Computed values

- Eu2ZnCoO2Se2 (P3m1): hybrid DFT (HSE06) calculated band gap 0.9 eV
- SrAl8 (I4/mmm): DFT (r2SCAN) wavelength (dip in reflectance) 680 nm, reflectance (dip in reflectance) 78 %